{"formula": "CsRbCl2", "sg": "P-3m1", "xc": "PBEsol", "me* [m_0]": 0.41}
{"formula": "Ba2TiSnO6", "sg": "Amm2", "xc": "PBEsol", "me* [m_0]": 0.41}
{"formula": "8H-ZnS", "sg": "P63mc", "xc": "WC", "me* [m_0]": 0.17, "experimental value": "ZnS (phase not stated): electron mass = 0.27 m_e"}
{"formula": "Ge2ScSbTe5", "sg": "Cm", "xc": "PBEsol", "remark": "doubtful: the gap is so narrow that the bands may be inverted", "me* [m_0]": 0.08}